DFT results

Calculations on orthorhombic Ga3AlP3N (Amm2) with GGA-PBEsol yield an energy of formation of -0.4 eV/atom.

As measured, Pd2Si (P-62m) has a formation enthalpy of -240 kJ/mol (298 K). With rVV10, we obtain for orthorhombic dipalladium silicide (Immm) an energy of formation of -0.4 eV/atom.